Computed values

[DFT-r2SCAN] Li4CaO in No. 139: net magnetization = 0.00 μB per atom
[DFT-r2SCAN] Cu7RuV8O32 in No. 12 (remark: the magnetic order is undecided): site magnetic moment (max.) = 1.43 Bohr magnetons, saturation magnetic polarisation Js = 0.11 T, Fermi-level spin polarization magnitude = 100 %, energy advantage of parallel spin alignment over the best alternative arrangement = 1 meV per magnetic atom
[DFT-r2SCAN] Au2GaGe3As in Fmm2: average volume per atom = 21.4 Å³ per atom
[r²SCAN+rVV10] Ga4SbAsP2 in No. 7: average volume per atom = 22.5 Å³ per atom
[DFT-r2SCAN] PdCu3 in No. 129: ΔHf = -0.03 eV atom⁻¹
[HSE06 with spin-orbit coupling] Cd3ZnTe4 in No. 156: offset of the lowest direct bandgap above the fundamental bandgap (HSE06 hybrid functional with spin–orbit interaction) = 0.00 eV, decrease in the HSE06 bandgap on including SOC = 0.31 eV
[DFT-r2SCAN] TaNiPd4Au4 in Amm2: shear modulus of elasticity = 44 GPa, elastic modulus = 121 GPa
[DFT-r2SCAN] IrCd4 in Im-3m, (110) surface (remark: on (110), O next to Cd and Ir, H to Ir): dissociative chemisorption energy of H2O with fragments on neighbouring sites at the r²SCAN level = -0.75 eV